First-principles data

1. Ni2PdO4 (space group Cmmm): hybrid DFT (HSE06) (remark: not the ground state; doubtful: the cell and its end members may not have kept one structure) energy of mixing from Ni3O4 and Pd3O4 in the Cmmm structure -544.3 meV/atom